Simulation summary

Crystal  Space group  System  Functional  Remark  E$_{vac}$ − E$_{VBM}$ [eV]  experiment
CdMgS$_{2}$  -  (010) surface slab, thickness ~13 Å, Zn replacing the outermost Mg atoms  HISS  -  6.1  -
Ge$_{4}$MnSe$_{5}$  -  (100) surface slab, thickness ~9 Å, Sn replacing the outermost Ge atoms  PBEsol  -  3.8  -
BaAg2HfSe4  I222  (100) surface, 10.0 Å film  r2SCAN  -  5.8  -
orthorhombic O$_{4}$SnZn$_{2}$  No. 65  (110) surface plane, 4.8 Å slab  LDA  -  6.7  O4SnZn2 (Fd-3m): ionisation energy = 7.94 eV
CdSbO2F  P21/m  sheet, 1 layer  PBEsol+D3(BJ)  -  6.1  -
tetragonal H$_{4}$Na$_{2}$Pd  No. 139  (100) surface plane, 13.1 Å slab  LAK  -  5.8  -
K2Na2HgAs2  R-3m  (11-20) surface, 10.6 Å film  r2SCAN+D3(BJ)-ATM  -  3.3  -
orthorhombic BiInTe  No. 62  (010) surface plane, 6.7 Å slab  LDA  -  4.4  -
GeSe$_{2}$Sn  -  2D slab  rVV10  -  4.3  -
K2HF  R-3m  (10-10) surface, 6.7 Å film  r2SCAN  -  2.9  -
trigonal Pb$_{2}$SSe$_{2}$Sn  No. 164  (11-20) surface plane, 4.2 Å slab  HISS  -  5.2  -
monoclinic Cu$_{2}$GeO$_{3}$  No. 9  (010) surface plane, 15.9 Å slab  r2SCAN  doubtful: the cells may differ in a second way, such as a distortion that only some of them made, so their differences needn't come from the stated change  5.5  -
tetragonal AgBa$_{2}$O$_{6}$Sb  No. 87  (100) surface plane, 8.4 Å slab  r2SCAN  -  5.8  -
orthorhombic Mo$_{2}$S$_{3}$Se  No. 26  2D slab, 1-layer  LDA  doubtful  6.1  -
LaSeO3F  P21/m  (010) surface, 3.7 Å film  PBEsol  -  6.2  -
TeSe2  C2/m  sheet, 4 layers  HSE06+D3  -  5.3  -
rhombohedral AuK$_{5}$P$_{2}$  No. 166  (11-20) surface plane, 11.1 Å slab  HISS+SOC  -  2.4  -
monoclinic Br$_{4}$Cl$_{2}$HfIn$_{2}$  No. 12  (001) surface plane, 11.9 Å slab  optB88-vdW  -  6.8  -
monoclinic FInO$_{3}$Se  No. 11  (100) surface plane, 8.4 Å slab  HSE03  -  8.4  -
monoclinic Al$_{2}$Ga$_{3}$P$_{5}$  No. 5  (100) surface plane, 8.6 Å slab  HSE06  -  5.2  -
trigonal IKO$_{6}$Pt  No. 149  (11-20) surface plane, 5.2 Å slab  PBEsol  -  5.9  -
YGaI4  C2/m  sheet, 3 layers  r2SCAN  -  5.4  -
4H-AgI  -  2D slab, 1-layer  r2SCAN  -  6.0  -
Bi2S2Se  Immm  (010) surface, 11.1 Å film  LDA  -  5.4  -
Hf$_{2}$Pt$_{2}$S$_{3}$Se$_{5}$  -  S-site Te (Te$_\text{S}$) (site 1 of 3) in a sheet, sublattice concentration 1/9  r2SCAN+D3(BJ)-ATM  -  5.9  -
orthorhombic SeTe$_{3}$W$_{2}$  No. 26  2D slab, 2-layer slab  TASK  doubtful  4.2  -
triclinic BrF$_{6}$HgP  No. 1  2D slab, 2-layer slab  r2SCAN+D3(BJ)  doubtful  10.2  -
orthorhombic KLi$_{2}$Sb  No. 59  (010) surface plane, 14.0 Å slab  HISS+SOC  -  3.4  -
monoclinic GaIn$_{4}$PSb$_{4}$  No. 8  (010) surface plane, 8.9 Å slab  BEEF-vdW  -  4.9  -
trigonal La$_{2}$O$_{6}$U  No. 164  (11-20) surface plane, 5.9 Å slab  PBEsol  -  5.5  -
tetragonal CdF$_{2}$  No. 136  (110) surface plane, 10.8 Å slab  HSEsol+SOC  -  9.3  CdF2 (Fm-3m): ionisation energy = 11.7 eV (photoemission threshold, UPS)
hexagonal PbSe  No. 194  (10-10) surface plane, 7.3 Å slab  LDA  -  5.1  -